First-principles data

According to ωB97M-V//ωB97X-D3(BJ), an intermediate formed when In(CH3)3 undergoes gas-phase ligand exchange with AlH(CH3)2 to yield InH(CH3)2 and Al(CH3)3 (2S+1 = 1, both reactant-side and product-side bonds present) (remark: not checked against measurements) has a ΔH(298 K) relative to separated reactants of -100.5 kJ mol⁻¹.
At the r2SCAN level, an O atom (bonded to 1 In, 1 Ga and 2 Zn; 3.29 Å from the defect) at an O vacancy (charge 0; the missing O was bonded to 1 Ga and 2 Zn; nearest metals Ga at 1.4 Å, Zn at 1.6 Å, Zn at 2.4 Å, Zn at 3.2 Å and In at 3.5 Å) in underdense amorphous InGaZnO4 of density 5.24 g/cm³ (remark: such values missed their lab check; a learned potential made the glass) shows a ¹⁷O NMR quadrupolar coupling parameter C_Q of 1.53 MHz and an electric-field-gradient (EFG) asymmetry η of 0.26.
According to r²SCAN+rVV10 on rescaled rev-vdW-DF2 geometries, Ru(10-11) with one top-layer Ru atom replaced by N (N moves off-site on relaxation) (remark: the same calculation in rev-vdW-DF2 missed its lab check on pure metals) has a ΔE_sub (N from NH3(g) − 3/2 H2(g), Ru to Ru(s)) of 0.99 eV and a segregation energy relative to the equivalent site 4.4 Å below the surface (negative if this site is favored) of -3.27 eV.
At the r²SCAN+rVV10 level, the etch step *HfBr + HBr(g) → *HfBr-Br + H (on 1 O) (HBr splitting its H-Br bond; once the site has reacted with 1 HBr) on m-HfO2(-111), clean surface (1.31 nm² surface cell) (remark: the saddle may be that of another motion) shows a zero-point correction to the activation barrier (from an intermediate) of 0.00 eV and a ΔZPE‡ (separated reactants → TS) of 0.02 eV.
At the DD-r²SCAN level, N on O's site in MgO (Fm-3m) (in its lowest form at each charge) (remark: not checked against measurements) shows a trap level Et − Ev (1+/0) of 2.11 eV, a pressure coefficient of the energy separation from the VBM up to the (+1/0) level of -9 meV/GPa and a rate of change with pressure of EC − ET for the (+1/0) level of 74 meV/GPa.
According to r2SCAN, an In atom (bonded to 6 O; 3.83 Å from the defect) at an O vacancy holding one H (charge +1; as H on metal; the missing O was bonded to 2 In and 2 Ga; nearest metals In at 2.0 Å, Ga at 2.3 Å, In at 2.3 Å, Ga at 2.4 Å and In at 2.9 Å) in amorphous oxide with a metal composition of In:Ga:Zn = 3:2:1 (remark: such values missed their lab check, which had only other elements; a learned potential made the glass; the sign means little, as η is near 1) has a ¹¹⁵In nuclear quadrupole coupling constant (C_Q) of -335 MHz and an electric-field-gradient (EFG) asymmetry η of 1.
At the HSE06 level, C replacing O in the TiN(001)/m-HfO2(010)/TiN(001) stack with 7.5 additional O per square nanometre (at interface 1, 1.0 Å away from the last atomic plane of the electrode, bonded to 1×Hf and 1×Ti, 9.4×10¹³ cm⁻²) (remark: one site in one model; the defect moves or rebonds away from this site) shows an electrons donated by the defect to the electrode (Bader) of 1.21 and a net atomic charge of C from Bader analysis of 0.27 e.
According to r2SCAN, an O atom (bonded to 4 In; 3.01 Å from the defect) at an O vacancy holding two H (charge +2; as one H on metal and a hydroxyl; the missing O was bonded to 4 In; nearest metals In at 2.0 Å, In at 2.1 Å, In at 2.7 Å, In at 2.8 Å and In at 3.8 Å) in amorphous In2O3 (remark: not checked against measurements; a learned potential made the glass; without the cell's charged background, about 0.2 eV higher per unit of positive charge; with the core hole its sign may differ) has an O 1s binding energy shift in the initial-state approximation, relative to the O mean in the pristine film of 0.22 eV and an initial-state contribution to the O 1s binding energy shift, referenced to the same atom with no defect present of 0.33 eV.
At the r2SCAN level, an In atom (bonded to 5 O at 2.04 to 2.24 Å) in amorphous oxide with a metal composition of In:Ga:Zn = 4:2:3 (pristine, quenched model 6) (remark: such values missed their lab check, which had only other elements; a learned potential made the glass; the sign means little, as η is near 1) shows a ¹¹⁵In nuclear quadrupole coupling constant (C_Q) of 259 MHz and an electric-field-gradient (EFG) asymmetry η of 0.90.
At the CCSD(T)//ωB97X-D3(BJ) level, the gas-phase EI fragmentation pathway SbH2Cl + e⁻ → SbH2 + Cl⁺ + 2e⁻ (remark: not checked against measurements) shows a 0 K thermochemical threshold energy of 16.08 eV.
At the B2GP-PLYP-D3(BJ)//ωB97X-D3(BJ) level, the gas-phase EI fragmentation pathway GaH2(NH2) + e⁻ → GaH(NH2) + H⁺ + 2e⁻ (remark: not checked against measurements) shows a 0 K thermochemical threshold energy of 16.99 eV.
At the r2SCAN level, an H atom (of a hydroxyl; nearest O at 0.977 and 2.03 Å; its O has Zn at 2.09 Å (which has 4 O), In at 2.16 Å (6 O), Zn at 2.18 Å (6 O)) at interstitial H (charge +1; as a hydroxyl; nearest metals Zn at 2.4 Å, Zn at 2.6 Å, In at 2.7 Å, In at 2.7 Å and In at 2.8 Å) in amorphous oxide with a metal composition of In:Ga:Zn = 2:2:1 (remark: such values missed their lab check, which had only other elements; a learned potential made the glass) shows an electric quadrupole coupling constant C_Q of the ²H nucleus of 0.261 MHz and an electric-field-gradient (EFG) asymmetry η of 0.04.
According to LDA on r²SCAN geometries, slip by 1/2[1-11] on (110) in WSi2 (I4/mmm) (between atomic planes 2.29 Å apart, under 2% compressive biaxial strain in the plane) (remark: not checked against measurements) has an unstable SFE with both in-plane and out-of-plane relaxation of 2177 mJ/m².
At the transition-state theory on rev-vdW-DF2//r²SCAN+rVV10 level, the reaction Mo(C6H6)2 → Mo(C6H6)* + C6H6 on amorphous WO3 with 4.1 OH/nm² (model of the native oxide on W) (10 Pa gas pressure, 1.46 nm² cell) (remark: this method missed its lab check on sticking probabilities; a lower path may exist; an electron probably moves on adsorption; an upper limit; from a constrained structure, not a true saddle; may be too low, as electrons probably enter the slab's coarsely sampled conduction band; one patch of a glass that a learned potential made; the adsorbed molecule is an ion; with estimated vibrations) shows an Arrhenius activation energy Ea with the adsorbed state as initial state, T = 250 °C of 1.07 eV and a log10 of the rate constant from the adsorbed state in s⁻¹ at 250 °C of 2.1.
According to r2SCAN, a Ga atom (bonded to 4 O; to 5 O without the defect; 1.79 Å from the defect) at an O vacancy (charge +2; the missing O was bonded to 1 In and 2 Ga; nearest metals Ga at 1.8 Å, Ga at 2.2 Å, In at 2.7 Å, Ga at 3.5 Å and Ga at 3.5 Å) in amorphous In-Ga-O with In:Ga = 1:2 (remark: such values missed their lab check; a learned potential made the glass; includes a lasting rearrangement of the glass) has a ⁷¹Ga NMR quadrupolar coupling parameter C_Q of 16.9 MHz and an electric-field-gradient (EFG) asymmetry η of 0.59.
According to r²SCAN+rVV10, the band of the O-H stretch of OH bonded to Si (2 modes per cell) at the reacting site before the step O-H* + SiH3(NiPr2) → O-SiH3* + HNiPr2 on Q³ α-cristobalite SiO2(101) surface (4.9 SiOH nm⁻²) (cell area 1.6 nm²) (remark: such values missed their lab check in r2SCAN+rVV10) has a harmonic freq. (intensity-weighted avg.) of 3773 1/cm, an anharmonic frequency (Morse estimate) of 3582 1/cm and a harmonic frequency with H replaced by D of 2747 1/cm.
At the LAK on r²SCAN geometries level, an O atom (bonded to 1 In, 1 Ga and 1 Zn; 3.64 Å from the defect) at interstitial H (charge +1; as a hydroxyl; nearest metals Ga at 2.4 Å, Ga at 2.6 Å, In at 2.6 Å, Ga at 2.8 Å and Ga at 2.9 Å) in amorphous oxide with a metal composition of In:Ga:Zn = 1:4:1 (remark: such values missed their lab check; a learned potential made the glass; includes a lasting rearrangement of the glass) shows a ¹⁷O NMR quadrupolar coupling parameter C_Q of 3.63 MHz.
According to HSE06-D3(BJ) on r²SCAN+rVV10 geometries, a 4-layer stack of MoSi2N4 in AbBcBbA BcCaCcB AbBcBbA BcCaCcB stacking (sites lettered from the bottom, anions in capitals) (remark: not checked against measurements) has an out-of-plane potential difference (top minus bottom, in vacuum) of 126.1 mV and an out-of-plane dipole moment per unit area P_2D (positive upward) of 1.117 pC/m.
At the DD-PBE0 on r²SCAN geometries level, an extra Ru atom in amorphous sp²-bonded BN (charge +1, mean over cells) (remark: not checked against measurements; the glass is a bond-switching model; an electronic state is unsure; a saddle is unconfirmed) shows a migration barrier over 10 Å from the lowest-energy site of 2.06 eV.
According to B3LYP-D4/C-PCM with no outer waters, [Ga(NH3)5(H2O)]3+ in water (octahedral, S = 0) has a shortest bond length from Ga to ammonia of 2.071 Å, a longest bond length from Ga to ammonia of 2.084 Å and a Ga–OH2 bond length of 2.152 angstrom.
At the r²SCAN with spin–orbit coupling + Boltzmann transport with a constant mean free path level, HfGe2 (hafnium digermanide) (Cmcm, #63) (geometry optimized at the r²SCAN level, axis convention c < a < b) (remark: the same calculation in r2SCAN missed its lab check; so anisotropic that a polycrystal's value can lie far from the mean) shows an initial slope dρ_H/dB of the ordinary Hall resistivity for B ∥ a at 295 K (negative if electron-like) of -26.2 ×10⁻¹⁰ m³/C, an initial slope dρ_H/dB of the ordinary Hall resistivity for B ∥ b at 295 K (negative if electron-like) of -8.07 ×10⁻¹⁰ m³/C, a low-field ordinary Hall coefficient RH at 295 K for B ∥ c of -26.3 ×10⁻¹⁰ m³/C and an ordinary ⟨RH⟩ (295 K, B → 0, orientation average) of -20.2 ×10⁻¹⁰ m³/C.
According to r²SCAN ΔSCF on HSE06 geometries, a Si atom (bonded to 3 N at 1.71 to 1.74 Å and 1 Si at 2.41 Å; 2.0 Å from the defect's centre; 0.7 Å into the amorphous Si3N4 from the interface at the N face (000-1) of Al0.25Ga0.75N) at an N vacancy (charge -1; 1.4 Å into the amorphous Si3N4 from the interface at the N face (000-1) of Al0.25Ga0.75N) in a stack of Si3N4/Al0.25Ga0.75N (polar faces) (remark: atoms' shifts narrowly missed their lab check; one small model of the interface; the frozen core made Si's shifts 12% too large in test molecules) has a Si 2p core-level shift relative to the same atom in the defect-free structure of -1.47 eV.
At the r2SCAN level, vacancy-compensated Sc-doped Pca2₁ Hf0.25Zr0.75O2, Sc on 6.25% of cation sites and vacancies on 1.56% of O sites (zero stress, one Zr23Hf7Sc2O63 special quasirandom structure (SQS)) (remark: not checked against measurements) shows a mean optical dielectric constant of 4.91.
At the ωB97M-V/C-PCM//B3LYP-D4 level, the OH⁻-induced splitting of the Hf–O bond in a water-solvated hafnium silicate cluster (HfF3-OSi(OH)3) (hydrolysis in 1 M etchant with 3 extra explicit solvent waters) (remark: this method missed its lab check; no saddle was found, so a constrained structure stands in for it; includes the metal's uptake of water; the metal may hold too few waters; forms with a further bridge, which can be much lower, were left out) shows a transition-state Gibbs energy with respect to the separated reactants (Hf–O scission, 25 °C) of -118.4 kJ mol⁻¹.